Calculated properties

We ran r2SCAN+rVV10 with HSE06 band edges on Te(10-10) (P3121) covered by NbGe2(0001) (P6222) (remark: this method failed a lab check: a barrier's change between two metals on one substrate) and found that its n-type barrier height is 0.40 eV and its p-type barrier height is 0.01 eV.
When P-4m2 AlGaAs2(100) [zincblende (110)] on P21/c LaVO4(010) is calculated with r2SCAN+rVV10, the work per unit area to separate the interface into two free surfaces is 0.69 J/m2, the shortest interatomic distance across the interface is 1.80 Å and the interface dipole (ID) is 0.88 eV.
When Sr3GeO(010) (Pnma) covered by InTe(100) (Fm-3m) is calculated with r2SCAN+rVV10 with HSE06 band edges (remark: this method failed a lab check: a barrier's change between two metals on one substrate), the n-type barrier height is 0.83 eV and the p-type barrier height is -0.17 eV.
When PtSi(101) (Pnma) on YSi2(10-11) (P6/mmm) is calculated with r2SCAN+rVV10, the work per unit area to separate the interface into two free surfaces is 2.15 J/m2, the shortest interatomic distance across the interface is 2.36 Å and the work function difference (film minus the substrate) is 1.00 eV.
We ran r2SCAN+rVV10 on NbB2(10-11) (P6/mmm) on InN(10-10) (P63mc) (remark: this method failed a lab check: work of separation) and found that its work per unit area to separate the interface into two free surfaces is 2.36 J/m2.
When WSi2(110)/Si(001) contact with S dopant atoms on interfacial Si sites (1.12×10¹⁴ per cm²) is calculated with DFT (r2SCAN) (remark: an idealized interface; this method failed its lab check), the energy change on moving the impurity from the main interface site to the Si site in the bulk of WSi2 is 2.62 eV.
When Hf(0001) (P63/mmc) on Bi12SiO20(110) (I23) is calculated with r2SCAN+rVV10 (remark: this method failed a lab check: work of separation), the work per unit area to separate the interface into two free surfaces is 4.29 J/m2.
When I-42d CdSnP2(110) on F-43m BeTe(110) is calculated with r2SCAN+rVV10, the reversible work per unit area to separate the interface into two free surfaces is 1.41 J/m2, the shortest interatomic distance across the interface is 2.10 Å and the interfacial dipole step Δ_dip is 0.01 eV.
We ran HSE06 + spin-orbit coupling on the junction between HgxZn1−xSe (x = 0.125) and ZnS1−xSex (x = 0.6875) (substrate: ZnSe(110)) and found that its conduction band offset of the second layer with respect to the first layer is 0.241 eV, its valence band offset of the first layer with respect to the second layer is 0.296 eV, its calculated band gap E_g of the first layer is 1.851 eV and its calculated band gap E_g of the second layer is 2.388 eV.
We ran r2SCAN+rVV10 with dielectric-dependent hybrid r2SCAN band edges on CuAlS2(110) (I-42d) on a CuGaS2(110) (I-42d) substrate and found that its valence band offset of the film with respect to the substrate is -0.40 eV.
When a-BO0.91N0.39/InGaAs2 is calculated with dielectric-dependent PBE0 (remark: a learned potential made the glass; this method failed its lab check), the calculated E_g,ins is 8.107 eV.
We ran r2SCAN+rVV10 on Ag(111) on MoN(10−11) (δ-MoN structure) and found that its reversible work per unit area to separate the interface into two free surfaces is 2.15 J/m2, its W_adh (upper limit 2 × metal surface energy) is 2.15 J/m2, its equilibrium contact angle is 43 ° and its interface spacing is 2.16 Å.
When AlN(11-20) (P63mc) covered by TiSb2(110) (I4/mcm) is calculated with r2SCAN+rVV10 with HSE06 band edges (remark: this method failed a lab check: a barrier's change between two metals on one substrate), the n-type barrier height is 2.64 eV and the p-type barrier height is 3.00 eV.
When a-Ga0.6Ba0.4O1.3/GaN is calculated with r2SCAN with hybrid band edges (remark: a learned potential made the glass), the valence band offset of the semiconductor with respect to the insulator is 0.577 eV.
We ran r2SCAN+rVV10 with HSE06 band edges on BaPdS2(110) (Cmcm) on a PbTi3O7(001) (P21/m) substrate and found that its valence band offset of the film with respect to the substrate is 1.50 eV and its conduction band offset of the film with respect to the substrate is -0.58 eV.
When TbAs(100) (Fm-3m) on HfO2(001) (P42/nmc) is calculated with r2SCAN+rVV10 (remark: this method failed a lab check: work of separation), the work per unit area to separate the interface into two free surfaces is 0.82 J/m2.
When ScAs on top of H-terminated diamond(110) is calculated with r2SCAN with HSE06 band edges (remark: this method failed its lab check), the n-type barrier height is 4.49 eV and the p-type barrier height is 0.81 eV.
We ran r2SCAN+rVV10 on Fm-3m Ag(110) on P21/m ZrS3(001) and found that its shortest interatomic distance across the interface is 2.58 Å and its interface dipole (ID) is -0.71 eV.
We ran r2SCAN+rVV10 with HSE06 band edges on SrPo(100) (Fm-3m) covered by Fe3Si(111) (Fm-3m) (remark: this method failed a lab check: a barrier's change between two metals on one substrate) and found that its n-type barrier height is 0.27 eV and its p-type barrier height is 1.23 eV.
We ran HSE06 with r2SCAN's spin-orbit shift on Mo0.5W0.5S2 on MoTeSe and found that its calculated band gap E_g of the bottom layer is 1.592 eV and its calculated band gap E_g of the top layer is 2.051 eV.
When TiN(111)/4H-SiC(0001) contact with interfacial P_Si substitution (3.05×10¹⁴ per cm²) is calculated with DFT (r2SCAN) (remark: carriers limit the shift; a lone dopant may differ; an idealized interface; this method failed its lab check on Si and Ge), the ΔΦ_Bn (doped − undoped) is -1.28 eV.
We ran r2SCAN+rVV10 with HSE06 band edges on Ag2GeO3(011) (P212121) on a SnO2(100) (P42/mnm) substrate and found that its valence band offset of the film with respect to the substrate is 1.53 eV and its conduction band offset of the film with respect to the substrate is -0.09 eV.
We ran DFT (r2SCAN) on largely disordered Mg on a-HfO2, with 4.5 interfacial O atoms per nm² (remark: a learned potential made the glass) and found that its separated-electrode WF is 3.808 eV.
When LiZn(100) (Fd-3m) on LiNbO2(0001) (P63/mmc) is calculated with r2SCAN+rVV10 (remark: this method failed a lab check: work of separation), the work per unit area to separate the interface into two free surfaces is 1.05 J/m2.